With DFT-LDA, we obtain for Zr2Co2Al (space group Immm) a density of states within about 0.2 eV of the Fermi energy of 0.958 states/eV per atom.